First-principles data

With r²SCAN, we obtain for NbZnAl2 in I-4m2 a resistivity times mean free path along worst axis of 16.3 ×10⁻¹⁶ Ω m².

Calculations on CsKS₃V in C2/m, #12 with r²SCAN+rVV10 shifted to the HSE06 gap yield a refractive index at 589 nm (along b) of 2.06, a refractive index at 589 nm (at 10° from a) of 2.29 and a refractive index at 589 nm (at 48° from c) of 2.63.

Calculations on Cl₆KLaLi₂ in R3, #146 with r²SCAN+rVV10 yield a theoretical least direct gap of 4.73 eV.

Calculations on C₃NS₄Y₈ in R-3m, #166 with r²SCAN yield an interband ε2 (0.5 eV) of 0.40, an interband ε2 (0.75 eV) of 0.12, an interband ε2 (1 eV) of 0.05, an interband ε2 (1.25 eV) of 0.30, an interband ε2 (1.5 eV) of 1.9 and an interband ε2 (2 eV) of 5.5.